First-principles data

r2SCAN+rVV10 with dielectric-dependent hybrid r2SCAN band edges gives CuInTe₂(110)/AgAlTe₂(110) (remark: not checked against measurements) a VBM of CuInTe₂ relative to AgAlTe₂ of 0.64 eV and a CBM of CuInTe₂ relative to AgAlTe₂ of -0.87 eV.